DFT results

cubic GaAuYMg [F-43m, cubic], +1% uniaxial strain parallel to [110] by DFT-HSE06 → calculated energy gap 0.00 eV
ScZrW4 [F-43m], -0.75% biaxial strain in the (111) plane by DFT-HSE06 → lowest zone-center optical phonon frequency (negative if imaginary) 140.1 1/cm
AgSeF6 [Fm-3m] by DFT-PBEsol → lowest zone-center optical phonon frequency (negative if imaginary) 31.09 1/cm
Ba2ScAuO6 [Fm-3m] by vdW-DF3-opt1 (remark: doubtful) → direction-averaged hole mass mh (harmonic mean) 2.890 m_0
tetragonal ordered BeGe0.5Si0.5As2 [I-4, tetragonal] by DFT-PBEsol → direction-averaged hole mass mh (harmonic mean) 0.197 m_0
FrFeF6 [R-3m] by DFT-PBEsol (remark: doubtful: two programs disagree under PBEsol) → direction-averaged hole mass mh (harmonic mean) 3.544 m_0, maximum atom-resolved spin moment 2.241 μB
TaW2Si6 [C222] by MACE-MPA-0 (machine-learned potential) → polycrystalline shear modulus in the Voigt-Reuss-Hill approximation 181.8 GPa, Hill-averaged Young's modulus 454.1 GPa, isotropic Poisson ratio (VRH) 0.249, polycrystalline longitudinal sound velocity 7.512 km/s, speed of sound (shear waves, polycrystal) 4.341 km/s, elastic-constant Debye temperature TD 599.3 K
omega-phase Ti by HSEsol → calculated energy gap 0.00 eV [lab value: Ti (P63/mmc): band gap = 0 eV (a metal, no gap)]